DFT results

1. Bi3O9RuSc2 [P-3m1]: r²SCAN ρ 8.083 g/cm^3, mean distance to the closest neighbouring atom 2.113 Å, lattice parameter a 5.702 Å, lattice parameter c 7.018 Å, average distance from the Sc site to its 6 nearest neighbors 2.073 Å